Computed values

crystal & symmetry & method & result \\
\hline
wurtzite InAs & P63mc & rev-vdW-DF2 & lowest optical-branch frequency at the BZ center (negative for an imaginary mode) 45.86 cm-1 \\
rhombohedral ScAlN$_{2}$ & R3m & PET-OMAD-S (machine-learned potential) & lowest optical-branch frequency at the BZ center (negative for an imaginary mode) 164.6 cm-1; mean κ$_{lat}$ (T = 300 K) 81.51 W/(m·K); phonon thermal conductivity κ$_{ph}$ in the plane normal to c at 300 K 95.71 W/(m·K); lattice contribution to the c-axis thermal conductivity at 300 K 53.09 W/(m·K); average κ$_{L}$ at 300 K (isotopically pure) 81.57 W/(m·K) \\
cubic LiScAuTl & F$\bar{4}$3m & PBEsol & lowest optical-branch frequency at the BZ center (negative for an imaginary mode) 115.3 cm-1; mean κ$_{lat}$ (T = 300 K) 4.085 W/(m·K); average κ$_{L}$ at 300 K (isotopically pure) 4.104 W/(m·K) \\
tetragonal NaCd$_{2}$AlS$_{4}$ & I$\bar{4}$2m & vdW-DF3-opt2 & lowest optical-branch frequency at the BZ center (negative for an imaginary mode) 58.26 cm-1 \\